{"compound": "a-InGaZnO4", "system": "O atom (bonded to 1 In and 2 Ga; 3.51 Å from the defect) at interstitial H (charge -1; as a hydroxyl; nearest metals Ga at 2.6 Å, Zn at 2.6 Å, Zn at 2.8 Å, In at 2.9 Å and In at 3.1 Å)", "method": "DFT-r2SCAN", "remark": "not checked against measurements; a learned potential made the glass; metals trap two of the electrons, and in HSE06 such forms are almost never as stable as charge +1; without the cell's charged background, about 0.2 eV higher per unit of positive charge; with the core hole its sign may differ", "O 1s BE shift (initial state only) vs. mean O BE of the defect-free film [eV]": -0.26, "initial-state O 1s core-level shift (CLS) from the same atom's binding energy in the pristine structure [eV]": 0.02}